G0W0@ωB97X-D3(BJ)//ωB97X-D3(BJ) predicts that gaseous WF5(NHMe) (name: pentafluoro(methylamido)tungsten) (remark: not checked against measurements) has an electron binding energy of occupied level 13, numbered downward from the highest with degenerate levels taken together of 17.7 eV, an electron binding energy of occupied level 14, numbered downward from the highest with degenerate levels taken together of 18.4 eV, an electron binding energy of occupied level 15, numbered downward from the highest with degenerate levels taken together of 18.7 eV, an electron binding energy of occupied level 16, numbered downward from the highest with degenerate levels taken together of 23.0 eV, an electron binding energy of occupied level 17, numbered downward from the highest with degenerate levels taken together of 28.6 eV and an electron binding energy of occupied level 18, numbered downward from the highest with degenerate levels taken together of 36.0 eV. G0W0@ωB97X-D3(BJ)//ωB97X-D3(BJ) predicts that gaseous HfMe(NMe2)2 (name: bis(dimethylamido)(methyl)hafnium) (remark: not checked against measurements) has an electron binding energy of occupied level 13, numbered downward from the highest with degenerate levels taken together of 15.4 eV, an electron binding energy of occupied level 14, numbered downward from the highest with degenerate levels taken together of 15.5 eV, an electron binding energy of occupied level 15, numbered downward from the highest with degenerate levels taken together of 16.0 eV, an electron binding energy of occupied level 16, numbered downward from the highest with degenerate levels taken together of 19.9 eV, an electron binding energy of occupied level 17, numbered downward from the highest with degenerate levels taken together of 21.0 eV and an electron binding energy of occupied level 18, numbered downward from the highest with degenerate levels taken together of 22.8 eV. G0W0@ωB97X-D3(BJ)//ωB97X-D3(BJ) predicts that gaseous Ir(acac)(cod) (name: (acetylacetonato)(1,5-cyclooctadiene)iridium) (remark: not checked against measurements) has an electron binding energy of occupied level 13, numbered downward from the highest with degenerate levels taken together of 12.5 eV, an electron binding energy of occupied level 14, numbered downward from the highest with degenerate levels taken together of 12.5 eV, an electron binding energy of occupied level 15, numbered downward from the highest with degenerate levels taken together of 13.1 eV, an electron binding energy of occupied level 16, numbered downward from the highest with degenerate levels taken together of 13.5 eV, an electron binding energy of occupied level 17, numbered downward from the highest with degenerate levels taken together of 13.8 eV and an electron binding energy of occupied level 18, numbered downward from the highest with degenerate levels taken together of 14.2 eV. G0W0@ωB97X-D3(BJ)//ωB97X-D3(BJ) predicts that gaseous Si(NMe2)(OMe)3 (name: (dimethylamino)trimethoxysilane) has an electron binding energy of occupied level 13, numbered downward from the highest with degenerate levels taken together of 16.6 eV and an electron binding energy of occupied level 14, numbered downward from the highest with degenerate levels taken together of 17.9 eV.